At the DD-r2SCANH level, NaK$_2$H$_3$Cl$_6$ (space group C2/m, No. 12) shows a calculated energy band gap of 9.06 eV.

According to HSE06, the (0001) facet of Bi$_3$Au$_2$ (space group P6$_3$/mmc, No. 194) (slab thickness = 20.0 Å) has a calculated energy band gap of 0.00 eV.